Calculations on the (100) surface of In3SbTe2 [Immm] (6.5 Å film) with HSE (remark: doubtful: it includes the strain energy of another functional's geometry) yield a specific surface energy of 0.4 J m⁻².